Computed values

## ThMn2Al2Si (Cmmm)
r2SCAN results
remark: the magnetic order is undecided
largest site-resolved magnetic moment: 3.17 μ_B
magnetic polarization J: 0.68 T
absolute value of the spin polarization at EF: 47 %
ferromagnetic stabilization energy relative to the lowest competing magnetic order: 3.2 meV per magnetic atom

## manganese boride Mn3B4 (Immm, No. 71)
r2SCAN results
largest site-resolved magnetic moment: 2.45 μ_B
magnetic polarization J: 1.44 T
absolute value of the spin polarization at EF: 14 %
ferromagnetic stabilization energy relative to the lowest competing magnetic order: 34.4 meV per magnetic atom
measured: ordered moment 0.44 μB (orthorhombic, for Mn, 4.2 K, Mn II site)

## intermetallic Fe2Pd5In (P4/mmm, No. 123)
r2SCAN results
largest site-resolved magnetic moment: 3.39 μ_B
magnetic polarization J: 0.75 T
absolute value of the spin polarization at EF: 49 %
ferromagnetic stabilization energy relative to the lowest competing magnetic order: 6 meV per magnetic atom

## intermetallic TaMnFeRu (F-43m, No. 216)
r2SCAN results
largest site-resolved magnetic moment: 3.62 μ_B
magnetic polarization J: 0.00 T
absolute value of the spin polarization at EF: 0.0 %
ferromagnetic stabilization energy relative to the lowest competing magnetic order: -42 meV per magnetic atom

## lithium vanadium tungsten oxide Li2VWO6 (P1, No. 1)
r2SCAN results
largest site-resolved magnetic moment: 0.68 μ_B
magnetic polarization J: 0.00 T
ferromagnetic stabilization energy relative to the lowest competing magnetic order: -10 meV per magnetic atom

## Rh2PdH2 (I4/mmm)
r2SCAN results
largest site-resolved magnetic moment: 0.65 μ_B
magnetic polarization J: 0.46 T
absolute value of the spin polarization at EF: 55 %
ferromagnetic stabilization energy relative to the lowest competing magnetic order: 14 meV per magnetic atom

## Ti3IrBe3Si2 (P-62m)
r2SCAN results
largest site-resolved magnetic moment: 0.15 μ_B
magnetic polarization J: 0.05 T
absolute value of the spin polarization at EF: 13 %
ferromagnetic stabilization energy relative to the lowest competing magnetic order: 4.5 meV per magnetic atom

## ZrIrH6 (F-43m)
r2SCAN results
remark: the magnetic order is undecided
largest site-resolved magnetic moment: 0.06 μ_B
magnetic polarization J: 0.02 T
absolute value of the spin polarization at EF: 28 %
ferromagnetic stabilization energy relative to the lowest competing magnetic order: 0.4 meV per magnetic atom